Computed values

Task: estimate the DFT-r2SCAN result for FrS₈Sc₅ (space group C2/m).
Answer: average partial charge on francium by Bader partitioning 0.85 e, average partial charge on scandium by Bader partitioning 1.87 e and average partial charge on sulfur by Bader partitioning -1.28 e

Q: What does DFT-r2SCAN give for TiZn₁₅ (space group P6̄m2)?
A: The average partial charge on titanium by Bader partitioning is 1.18 e and the average partial charge on zinc by Bader partitioning is -0.08 e.

Task: estimate the DFT-r2SCAN result for La3PdPt2Pb3 (space group P-62m).
Answer: average partial charge on lanthanum by Bader partitioning 1.52 e, average partial charge on palladium by Bader partitioning -0.77 e, average partial charge on platinum by Bader partitioning -1.51 e and average partial charge on lead by Bader partitioning -0.26 e

Q: What does DFT-r2SCAN give for Mo₃NbW₆ (space group P2₁/m)?
A: The average partial charge on niobium by Bader partitioning is 0.78 e, the average partial charge on tungsten by Bader partitioning is -0.17 e and the average partial charge on molybdenum by Bader partitioning is 0.08 e.

Q: What does DFT-r2SCAN give for NaSe₈V₅ (space group Cm)?
A: The average partial charge on sodium by Bader partitioning is 0.89 e, the average partial charge on vanadium by Bader partitioning is 1.37 e and the average partial charge on selenium by Bader partitioning is -0.97 e.

Task: estimate the DFT-r2SCAN result for ClO₃SeY (space group Pnma).
Answer: average partial charge on yttrium by Bader partitioning 2.30 e, average partial charge on selenium by Bader partitioning 2.14 e, average partial charge on chlorine by Bader partitioning -0.78 e and average partial charge on oxygen by Bader partitioning -1.22 e

Q: What does DFT-r2SCAN give for Ga₄MgSr₂Zn₃ (space group P4̄m2)?
A: The average partial charge on strontium by Bader partitioning is 1.36 e, the average partial charge on magnesium by Bader partitioning is 1.45 e, the average partial charge on zinc by Bader partitioning is -0.39 e and the average partial charge on gallium by Bader partitioning is -0.75 e.

Task: estimate the DFT-r2SCAN result for MgPt₆Rh (space group P4/mmm).
Answer: average partial charge on magnesium by Bader partitioning 1.66 e, average partial charge on rhodium by Bader partitioning 0.32 e and average partial charge on platinum by Bader partitioning -0.33 e

Q: What does DFT-r2SCAN give for Hf5Ge4 (space group P63/mcm)?
A: The average partial charge on hafnium by Bader partitioning is 1.24 e and the average partial charge on germanium by Bader partitioning is -1.55 e.

Q: What does DFT-r2SCAN give for Co4SnSe8 (space group F-43m)?
A: The average partial charge on cobalt by Bader partitioning is 0.59 e, the average partial charge on tin by Bader partitioning is 1.17 e and the average partial charge on selenium by Bader partitioning is -0.44 e.

Q: What does DFT-r2SCAN give for La₃Y₇ (space group C2/m)?
A: The average partial charge on lanthanum by Bader partitioning is -0.05 e and the average partial charge on yttrium by Bader partitioning is 0.02 e.

Q: What does DFT-r2SCAN give for BaIn₂IrZn (space group P4/mmm)?
A: The average partial charge on barium by Bader partitioning is 1.12 e, the average partial charge on iridium by Bader partitioning is -1.39 e, the average partial charge on zinc by Bader partitioning is 0.10 e and the average partial charge on indium by Bader partitioning is 0.09 e.

Task: estimate the DFT-r2SCAN result for Mg6Zn7 (space group R-3m).
Answer: average partial charge on zinc by Bader partitioning -0.98 e

Task: estimate the r2SCAN+rVV10 result for K₂S₆Sn₂U (space group C2/m).
Answer: average partial charge on potassium by Bader partitioning 0.82 e, average partial charge on uranium by Bader partitioning 2.15 e, average partial charge on tin by Bader partitioning 1.15 e and average partial charge on sulfur by Bader partitioning -1.02 e

Q: What does r2SCAN+rVV10 give for Na₃Se₄U (space group Cmmm)?
A: The average partial charge on sodium by Bader partitioning is 0.86 e, the average partial charge on uranium by Bader partitioning is 2.02 e and the average partial charge on selenium by Bader partitioning is -1.15 e.

Q: What does DFT-r2SCAN give for MgPd₆Rh (space group P4/mmm)?
A: The average partial charge on magnesium by Bader partitioning is 1.61 e, the average partial charge on rhodium by Bader partitioning is 0.14 e and the average partial charge on palladium by Bader partitioning is -0.29 e.

Task: estimate the r2SCAN+rVV10 result for Nb2CS2 (space group R-3m).
Answer: average partial charge on niobium by Bader partitioning 1.80 e, average partial charge on carbon by Bader partitioning -1.89 e and average partial charge on sulfur by Bader partitioning -0.85 e

Q: What does r2SCAN+rVV10 give for AuHgNaS₂ (space group Pccm)?
A: The average partial charge on sodium by Bader partitioning is 0.86 e, the average partial charge on mercury by Bader partitioning is 0.60 e, the average partial charge on gold by Bader partitioning is -0.09 e and the average partial charge on sulfur by Bader partitioning is -0.68 e.

Q: What does DFT-r2SCAN give for BGa₃Ge₃H₄Na₄O₁₂ (space group P4̄3n)?
A: The average partial charge on sodium by Bader partitioning is 0.89 e, the average partial charge on gallium by Bader partitioning is 1.97 e, the average partial charge on germanium by Bader partitioning is 2.49 e, the average partial charge on hydrogen by Bader partitioning is -0.65 e, the average partial charge on boron by Bader partitioning is 1.73 e and the average partial charge on oxygen by Bader partitioning is -1.34 e.

Task: estimate the r2SCAN+rVV10 result for Bi₂Cs₂Hf (space group Ibam).
Answer: average partial charge on cesium by Bader partitioning 0.72 e, average partial charge on hafnium by Bader partitioning 1.46 e and average partial charge on bismuth by Bader partitioning -1.45 e

Q: What does r2SCAN+rVV10 give for AmNa₃Sb₂ (space group P3̄m1)?
A: The average partial charge on sodium by Bader partitioning is 0.78 e, the average partial charge on americium by Bader partitioning is 1.26 e and the average partial charge on antimony by Bader partitioning is -1.80 e.

Task: estimate the DFT-r2SCAN result for CdNa₂O₄Pt (space group P2/m).
Answer: average partial charge on sodium by Bader partitioning 0.87 e, average partial charge on cadmium by Bader partitioning 1.21 e, average partial charge on platinum by Bader partitioning 1.50 e and average partial charge on oxygen by Bader partitioning -1.12 e

Q: What does DFT-r2SCAN give for LaClF2 (space group Cmcm)?
A: The average partial charge on lanthanum by Bader partitioning is 2.33 e, the average partial charge on chlorine by Bader partitioning is -0.74 e and the average partial charge on fluorine by Bader partitioning is -0.80 e.

Task: estimate the DFT-r2SCAN result for LiNbRuSn (space group F4̄3m).
Answer: average partial charge on lithium by Bader partitioning 0.83 e, average partial charge on niobium by Bader partitioning 0.92 e, average partial charge on ruthenium by Bader partitioning -1.47 e and average partial charge on tin by Bader partitioning -0.29 e

Q: What does DFT-r2SCAN give for Ni₄P₄Sc₃ (space group Immm)?
A: The average partial charge on scandium by Bader partitioning is 1.59 e, the average partial charge on nickel by Bader partitioning is -0.10 e and the average partial charge on phosphorus by Bader partitioning is -1.09 e.

Q: What does r2SCAN+rVV10 give for Tl3La2AcSe6 (space group C2/m)?
A: The average partial charge on thallium by Bader partitioning is 0.55 e, the average partial charge on lanthanum by Bader partitioning is 1.84 e, the average partial charge on actinium by Bader partitioning is 1.98 e and the average partial charge on selenium by Bader partitioning is -1.22 e.

Q: What does DFT-r2SCAN give for FeGa₂V₃ (space group Cmmm)?
A: The average partial charge on vanadium by Bader partitioning is 0.60 e, the average partial charge on iron by Bader partitioning is -0.47 e and the average partial charge on gallium by Bader partitioning is -0.67 e.

Task: estimate the DFT-r2SCAN result for CoNbRuSc (space group P4mm).
Answer: average partial charge on scandium by Bader partitioning 1.49 e, average partial charge on niobium by Bader partitioning 1.05 e, average partial charge on cobalt by Bader partitioning -1.08 e and average partial charge on ruthenium by Bader partitioning -1.45 e

Task: estimate the DFT-r2SCAN result for Cd2OTe (space group I-42d).
Answer: average partial charge on cadmium by Bader partitioning 0.93 e, average partial charge on oxygen by Bader partitioning -1.19 e and average partial charge on tellurium by Bader partitioning -0.66 e

Q: What does DFT-r2SCAN give for Ba₈Ni₃Si₄₃ (space group R32)?
A: The average partial charge on barium by Bader partitioning is 1.30 e, the average partial charge on nickel by Bader partitioning is -0.69 e and the average partial charge on silicon by Bader partitioning is -0.19 e.

Q: What does DFT-r2SCAN give for H₆LuNaRu (space group F4̄3m)?
A: The average partial charge on sodium by Bader partitioning is 0.83 e, the average partial charge on lutetium by Bader partitioning is 1.96 e, the average partial charge on ruthenium by Bader partitioning is -0.03 e and the average partial charge on hydrogen by Bader partitioning is -0.46 e.

Task: estimate the r2SCAN+rVV10 result for C₁₁H₈N₂ (space group Fdd2).
Answer: average partial charge on carbon by Bader partitioning 0.18 e, average partial charge on hydrogen by Bader partitioning 0.09 e and average partial charge on nitrogen by Bader partitioning -1.33 e